r2SCAN predicts that a regular In-O bond near the interface of Al$_{2}$O$_{3}$-covered In$_{0.5}$Ga$_{0.5}$As(001) (cation-terminated) (0.5 Å into the amorphous Al2O3 from interface 1, the upper cation-terminated (001) face of In0.5Ga0.5As against Al2O3, total charge 0, reaction: In-O + H2O → In-OH + H-O) (remark: one path at one site in one model; the products have a lower arrangement; not checked against measurements) has a ΔE$_{FS}$ vs. neutral site + H$_{2}$O(g) of 0.16 eV.